DFT results

[r²SCAN+rVV10] BaCuSbTe3 (space group P21/m): bulk modulus = 36 GPa
[DFT-r2SCAN] CaLaPd₅Ge₂ (space group P4/mmm): bulk modulus = 105 GPa
[DFT-r2SCAN] Zr2CoRh (space group P21/m): bulk modulus = 145 GPa
[r²SCAN+U] CoFeAlO₄ (space group P4₁22): bulk modulus = 196 GPa
[DFT-r2SCAN] V₃CrAl₂C₂ (space group P3m1): bulk modulus = 170 GPa
[DFT-r2SCAN] Au₂In (space group I4/mmm): bulk modulus = 98 GPa
[DFT-r2SCAN] La₅Al₅Sn (space group P6̄m2): bulk modulus = 58 GPa
[DFT-r2SCAN] ordered SrAg₂In₁.₅Al₀.₅ (space group P4̄m2): bulk modulus = 56 GPa
[r²SCAN+rVV10] Ba₅Bi₂OS (space group P4/mmm): bulk modulus = 37 GPa
[r²SCAN+U] CaMoF₅ (space group C2/c): bulk modulus = 74 GPa
[r²SCAN+rVV10] Sr₆ZnBi₂ (space group P6̄2m): bulk modulus = 26 GPa
[r²SCAN+rVV10] GaPTeSe₃ (space group P1): bulk modulus = 24 GPa
[DFT-r2SCAN] CaZn₆Ga₆ (space group Immm): bulk modulus = 70 GPa
[r²SCAN+rVV10] C6H4CdN4S2 (space group P21/m): bulk modulus = 12 GPa
[DFT-r2SCAN] Sr₂PdZrO₆ (space group P2₁/c): bulk modulus = 170 GPa
[DFT-r2SCAN] BaCrS₃ (space group Pnma): bulk modulus = 49 GPa
[r²SCAN+rVV10] Bi7Sb3 (space group R3m): bulk modulus = 36 GPa
[DFT-r2SCAN] Sc8As4S3 (space group C2/m): bulk modulus = 88 GPa
[DFT-r2SCAN] Sr4Pd4O11 (space group P1): bulk modulus = 134 GPa
[DFT-r2SCAN] MgSn(SO₄)₂ (space group C2/m): bulk modulus = 60 GPa
[DFT-r2SCAN] ordered Sr₀.₅Ca₀.₅Zn (space group R3m): bulk modulus = 22 GPa
[DFT-r2SCAN] LaNiRhGe2 (space group P4/nmm): bulk modulus = 131 GPa
[r²SCAN+U] Co3Mn3Ti2O16 (space group Cm): bulk modulus = 153 GPa
[r²SCAN+rVV10] Tl₄Nb₂S₁₁ (space group P1̄): bulk modulus = 23 GPa